| formula | symmetry | case | method | remark | result |
|---|---|---|---|---|---|
| Fe5Ta4Ti | P4/mmm | +1.2% biaxial strain in the (001) plane | PBEsol | doubtful | net moment 0.35 μB per atom |
| Al3In4P6Sb | R3m | - | r2SCAN | - | mean electron mass 0.13 electron masses |